Computed values

Q: What does r²SCAN+SOC give for Mo12Ir2PtAl [Pmm2]?
A: The electronic DOS in a window of about ±0.4 eV centered on the Fermi energy is 0.844 states/eV per atom.

Task: estimate the rev-vdW-DF2 result for indium incorporated on the tin sublattice (In_Sn) (6-fold site) in LaRh6Sn4 [P-6m2] (dopant: In, 12.5%).
Answer: electronic DOS in a window of about ±0.4 eV centered on the Fermi energy 0.531 states/eV per atom

Q: What does HSEsol give for Zr8Al4CN3 [P-3m1]?
A: The electronic DOS in a window of about ±0.4 eV centered on the Fermi energy is 0.296 states/eV per atom.

Task: estimate the PBEsol result for RhCo2Ni9 [P4/mmm].
Answer: electronic DOS in a window of about ±0.4 eV centered on the Fermi energy 1.434 states/eV per atom, spin polarization near the Fermi level -59.64 % and maximum local spin moment 1.786 μB

Q: What does vdW-DF give for Ti4NbAl11 [P4mm]?
A: The electronic DOS in a window of about ±0.4 eV centered on the Fermi energy is 0.429 states/eV per atom.

Q: What does SOGGA11 give for V6MnIn [Pm-3]?
A: The electronic DOS in a window of about ±0.4 eV centered on the Fermi energy is 1.029 states/eV per atom.

Task: estimate the HSE06 result for Ti4NiPt [P4/mmm].
Answer: electronic DOS in a window of about ±0.4 eV centered on the Fermi energy 0.515 states/eV per atom

Task: estimate the PBEsol result for K substituting for Sr in Sr2Pd6Ge3 [P31m] (1 in 6).
Answer: electronic DOS in a window of about ±0.4 eV centered on the Fermi energy 0.483 states/eV per atom

Task: estimate the r²SCAN+D3(BJ) result for fluorine incorporated on the nitrogen sublattice (F_N) (3-fold site) in h-W2N3 (sublattice concentration 1/24).
Answer: electronic DOS in a window of about ±0.4 eV centered on the Fermi energy 0.307 states/eV per atom

Q: What does LDA (VWN) give for LaAc [P4/mmm]?
A: The electronic DOS in a window of about ±0.4 eV centered on the Fermi energy is 1.735 states/eV per atom.

Q: What does r²SCAN+SOC give for a neutral C interstitial in YZr2Ga9 [P4/mmm] (24-atom cell)?
A: The electronic DOS in a window of about ±0.4 eV centered on the Fermi energy is 0.352 states/eV per atom.

Task: estimate the PBEsol result for Zr6C5O [C2/m].
Answer: electronic DOS in a window of about ±0.4 eV centered on the Fermi energy 0.224 states/eV per atom, shear modulus (VRH average) 174.6 GPa, Hill Young's modulus E_H 419.3 GPa, Hill-averaged Poisson ratio 0.201, speed of sound (longitudinal, polycrystalline) 8.251 km s⁻¹ and shear sound speed (polycrystalline) 5.049 km s⁻¹